HSE06 hybrid DFT gives a Si dangling bond (backed by three O) with added NH2 near the interface of nitrided SiO2 on Si(001) (5.9 Å into the amorphous SiO2 from interface 1) (remark: one site in one model) a total spin magnetisation in charge state 0 of 0.00 μ_B.
RPBE predicts that a regular Al-O bond near the interface of amorphous Al2O3 on monolayer MoS2 (2.1 Å into the amorphous Al2O3 from interface 1, total charge 0, reaction: Al-O + H2 → Al-H + H-O) (remark: one path at one site in one model; may include a change elsewhere in the stack; not checked against measurements) has an energy of the reaction-path starting point relative to the neutral site and H2 at infinite separation of 1.28 eV and a saddle-point energy relative to the neutral site and H2 at infinite separation of 2.89 eV.
RPBE//r2SCAN+rVV10 predicts that the etch step CH3Cl(g) → CH3 (on 1 O) + Cl (on 1 Al) (CH3Cl breaking its C-Cl bond) on pristine (1-102) facet of α-Al2O3 (computational cell spanning 1.22 nm² in the surface plane) (remark: not checked against measurements) has an adsorption energy E_ads before reaction (negative = exothermic) of -0.02 eV and a relative energy of the product (separated reactants = 0) of -0.35 eV.
HSE06 hybrid DFT gives Mg on Hf's site next to Ta on Hf's site in HfO2 [Pca21] (charge 0, spin 1/2, about C1 symmetry, nucleus: Hf with 7 O at 2.01 to 2.24 Å, 2.24 Å from the atom with the most spin) (remark: this charge is never the stable one; the electron may be partly the host's own; the isotropic part lacks core polarization) a ¹⁷⁷Hf HFC principal value A_ii (lowest in magnitude) of -14.5 MHz, an intermediate-magnitude principal value of the ¹⁷⁷Hf hyperfine tensor of -15.4 MHz and a largest-magnitude principal value of the ¹⁷⁷Hf hyperfine tensor of -17.1 MHz.
DFT-LDA gives Ce-substituted Pca2₁ Hf0.5Zr0.5O2, 12.5% of cation sites (epitaxial constraint: polar phase (001), biaxial strain 0%, orientation of lowest energy for this phase, 1 SQS, Hf14Zr14Ce4O64) (remark: not checked against measurements) a short lattice constant of the pseudocubic cell of 5.050 Å, a pseudocubic lattice parameter b_pc, with a_pc ≤ b_pc ≤ c_pc of 5.076 Å and a longest cell edge in the pseudocubic setting of 5.230 Å.
RPBE predicts that Ga transport along the coincidence interface of Cu(111) with β-Si3N4(0001) (9:1 supercell match, relative rotation 0°, with the strain (-0.3% and -0.3%) applied to Si3N4) (remark: the same calculation in r2SCAN missed its lab check; an idealized interface) has a relative stability of substitutional Ga (energy above the lowest-energy Ga state there) of 0.00 eV, an energy of the Ga_Cu–v_Cu pair above the most favourable Ga configuration there of 0.53 eV and an energy penalty for Ga as an interstitial or interstitialcy relative to its most stable state there of 0.39 eV.
HSE06 ΔSCF on r2SCAN geometries predicts that the vacancy-lanthanum pair (V_O–La_Zr) in zircon-type ZrSiO4 (charge -1, atom: Zr with 7 O at 2.09 to 2.28 Å, 2.3 Å from the defect) (remark: such values missed their lab check, which had only other elements) has a Zr 3d BE shift vs. pristine crystal of -0.82 eV.
harmonic transition-state theory on optB88-vdW//rev-vdW-DF2 gives the decomposition of surface-bound BH3 to surface-bound BH2 and H on Mo(110) with 2.7 coadsorbed N(CH3)2 per nm² (1.12 nm² of surface per periodic cell) (remark: the same calculation in rev-vdW-DF2 missed its lab check on clean surfaces' barriers) a log10 of the rate constant of the forward reaction in s⁻¹ at 200 °C of 10.7, a log10 of the rate constant of the forward reaction in s⁻¹ at 300 °C of 11.3, a log10 of the rate constant of the forward reaction in s⁻¹ at 400 °C of 11.6 and a 300 °C reverse rate constant per site at unit coverages, log10(k/s⁻¹) of 8.0.
RPBE//r2SCAN+rVV10 gives the removal of one surface atom as SiBr4(g) on rearranged form of bare C54-TiSi2(001), after adsorbing 15.3 Br per nm² (simulation cell with a 1.57 nm² cross-section parallel to the surface) (remark: not checked against measurements; a lower structure may exist; a rebuilt layer, which a real surface needn't reach; an upper bound; r2SCAN+rVV10's magnetism here may be an artefact) an energy required for removal at the least strongly held site found, any ligands being taken from the surface of -0.98 eV.
ωB97M-V/C-PCM//B3LYP-D4 predicts that the oxidation of SiH(SiH3)(OH)-SiH3 (a cluster analogue of silicon) at its Si-Si linkage by H2O2 plus HF in aqueous media (one-step oxidation by 1 molar preassociated etchant with 3 added explicit waters) (remark: this method missed its lab check) has an activation free energy at 25 °C (largest rise from the reactants or any earlier minimum) of 101.7 kJ mol⁻¹ and a log₁₀(k_TST/s⁻¹) per bond (25 °C, [preassociated etchant] = 1 M) of -5.0.
r2SCAN-D4//ωB97X-D3(BJ) predicts that the gas-phase reaction Hf(MeCp)2(CH3)2 + SiH(NH2)3 → HfH(MeCp)2(CH3) + Si(CH3)(NH2)3 (second reactant: a molecular model of a hydride on nitride; surface modeled: silicon nitride) (remark: not checked against measurements) has a ΔH‡ (298 K, singlet path, vs. separated reactants) of 66.9 kJ mol⁻¹.
binary-encounter-Bethe (BEB) theory on G0W0 levels//ωB97X-D3(BJ) predicts that gaseous HfCp2 (name: bis(cyclopentadienyl)hafnium) (remark: not checked against measurements; a ground state's spin is unsure) has a total electron ionization (EI) cross-section maximum of 31.4 Å² and an electron energy at the ionization cross section maximum of 66 eV.
HSE06 hybrid DFT gives the hydrogen-titanium pair (H_i–Ti_Hf) in ordered Hf0.5Zr0.5O2 [Pc] (polar orthorhombic phase, Hf and Zr in alternate (001) planes, charge 0, spin 1/2, about C1 symmetry, nucleus: Hf with 7 O at 2.02 to 2.26 Å, 3.99 Å from the atom with the most spin) a Voronoi spin population of the atom of 0.001 electrons and a d-orbital spin population in the atom's PAW sphere of 0.001 electrons.
HISS gives an As vacancy near the pseudomorphic In0.5Ga0.5As/InP(001) interface (3.7 Å into the In0.5Ga0.5As from interface 1, at a site bonded to 2 Ga + 2 In, Fermi level at the VBM of In0.5Ga0.5As, against grey As) (remark: one site in one model; the defect moves or rebonds away from this site; not converged with the cell's size; not checked against measurements) a defect formation energy in charge state -3 of 6.86 eV.
r2SCAN ΔSCF on r2SCAN+rVV10 geometries predicts that a C atom (bonded to H, 2 C and Ru; one of 6 alike) of intact adsorbed Ru(EtCp)2 on bare (0001) β-Si3N4 (surface coverage 0.67 nm⁻²) (remark: its lab check passed, but had no case like this; the surface is metastable, as it has a lower form; partly dissociated, with a bond stretched by over 18%) has a C 1s core ionization energy (relative to the vacuum level of the surface with no adsorbate, calibrated using one experimental peak) of 290.19 eV.
transition-state theory on PBEsol with r2SCAN+rVV10's prefactor gives Mn/Au(111) (single adatom, 1.5% biaxial compression) (remark: not checked against measurements; only a scale, as the barrier is under 3 kT) a Γ_hop per path in the easiest direction at 100 °C of 1.8e+11 s⁻¹, a Γ_hop per path in the easiest direction at 250 °C of 3.8e+11 s⁻¹ and a Γ_hop per path in the easiest direction at 400 °C of 5.6e+11 s⁻¹.